DFT results

At the r2SCAN+rVV10 level, the PdCoO₂(011̄1)/Pb(111) interface shows an equilibrium interface separation deq of 1.35 Å.
According to r2SCAN+rVV10, the YOF(0001)/Ir(111) interface has an equilibrium interface separation deq of 2.43 Å.
At the r2SCAN+rVV10 level, the Sr-terminated SrHfO₃(010)/Ag(111) interface shows an equilibrium interface separation deq of 2.69 Å.
According to r2SCAN+rVV10, the ZnTiO₃(0001)/RuAl(110) interface has an equilibrium interface separation deq of 1.93 Å.
At the r2SCAN+rVV10 level, the B₂O₃(011̄1)/Tl(0001) interface shows an equilibrium interface separation deq of 2.89 Å.
According to r2SCAN+rVV10, Ru(0001) on Sb2O3(100) (valentinite structure) has an equilibrium interface separation deq of 2.16 Å.
At the r2SCAN+rVV10 level, the SnO₂(100)/Au(111) interface shows an equilibrium interface separation deq of 2.07 Å.
According to r2SCAN+rVV10, the LaGaO₃(100)/Pd(111) interface has an equilibrium interface separation deq of 1.85 Å.
According to r2SCAN+rVV10, the NaTaO₃(001)/W(110) interface has an equilibrium interface separation deq of 1.38 Å.
According to r2SCAN+rVV10, the Sr-terminated SrSnO₃(010)/Ru(0001) interface has an equilibrium interface separation deq of 2.42 Å.
At the r2SCAN+rVV10 level, the AlF₃(011̄2)/CuPd(110) interface shows an equilibrium interface separation deq of 2.21 Å.
According to r2SCAN+rVV10, the Zr-terminated SrZrO₃(101)/Ag(001) interface has an equilibrium interface separation deq of 2.30 Å.
According to r2SCAN+rVV10, Sn(100) on C(001) (diamond structure) has an equilibrium interface separation deq of 2.01 Å.
At the r2SCAN+rVV10 level, Cu(111) on ZrO2(001) (tetragonal zirconia structure) shows an equilibrium interface separation deq of 1.94 Å.
According to r2SCAN+rVV10, the YF₃(111)/W(110) interface has an equilibrium interface separation deq of 2.09 Å.
According to r2SCAN+rVV10, Ga(010) on SiC(110) (zinc blende structure) has an equilibrium interface separation deq of 1.80 Å.
According to r2SCAN+rVV10, the SrHfO₃(001)/Ag(111) interface has an equilibrium interface separation deq of 2.15 Å.
According to r2SCAN+rVV10, the MgF₂(101)/Ir(111) interface has an equilibrium interface separation deq of 2.33 Å.
According to r2SCAN+rVV10, Ni(111) on Ga2O3(01−12) (corundum structure) has an equilibrium interface separation deq of 1.77 Å.
According to r2SCAN+rVV10, the Al-terminated LiAlO₂(101)/NiAl(110) interface has an equilibrium interface separation deq of 1.67 Å.
At the r2SCAN+rVV10 level, the tetragonal zirconia-type HfO₂(101)/Mo(110) interface shows an equilibrium interface separation deq of 1.34 Å.
At the r2SCAN+rVV10 level, Ni(001) on MoSi2(101) (molybdenum disilicide structure) shows an equilibrium interface separation deq of 1.38 Å.
At the r2SCAN+rVV10 level, the Nb₂O₅(110)/Pt(111) interface shows an equilibrium interface separation deq of 2.10 Å.
At the r2SCAN+rVV10 level, the Ni₂Si(100)/Li(110) interface shows an equilibrium interface separation deq of 1.41 Å.
According to r2SCAN+rVV10, the La₂O₃(0001)/Be(0001) interface has an equilibrium interface separation deq of 2.22 Å.
According to r2SCAN+rVV10, the tetragonal zirconia-type HfO₂(101)/NiAl(110) interface has an equilibrium interface separation deq of 1.68 Å.
According to r2SCAN+rVV10, the LaAlO₃(101̄4)/Nb(110) interface has an equilibrium interface separation deq of 1.50 Å.
At the r2SCAN+rVV10 level, Sb(0001) on SrHfO3(001) (orthorhombic perovskite structure) shows an equilibrium interface separation deq of 1.94 Å.
At the r2SCAN+rVV10 level, Na(110) on AlN(10−10) (wurtzite structure) shows an equilibrium interface separation deq of 2.13 Å.
At the r2SCAN+rVV10 level, V(110) on Sr-ended SrHfO3(010) (orthorhombic perovskite structure) shows an equilibrium interface separation deq of 2.39 Å.
At the r2SCAN+rVV10 level, the CaO(001)/RuAl(110) interface shows an equilibrium interface separation deq of 2.45 Å.
At the r2SCAN+rVV10 level, the LaGaO₃(010)/Ru(0001) interface shows an equilibrium interface separation deq of 1.74 Å.